Simulation summary

formula	case	theory	remark	result
reaction H2* → 2 H* on Mo(110) precovered with 2.3 PhEt per nm²	1.75 nm² cell, PhEt: ethylbenzene	optB88-vdW//rev-vdW-DF2	the same calculation in rev-vdW-DF2 missed its lab check on clean surfaces' barriers	reverse activation barrier from the separately adsorbed products 0.99 eV; energy of the transition state relative to the gas-phase reactant -0.29 eV
reaction MoBr* → Mo* + Br* on Si-terminated tetragonal MoSi2(112) precovered with 7.3 Si per nm²	1.24 nm² cell	optB88-vdW//rev-vdW-DF2	the same calculation in rev-vdW-DF2 missed its lab check on clean surfaces' barriers; the surface itself rearranges; the layer rearranges into a lower form than its reference; the search may have missed a lower arrangement of the layer; only an estimate, as no saddle converged	reverse activation barrier from the separately adsorbed products 0.19 eV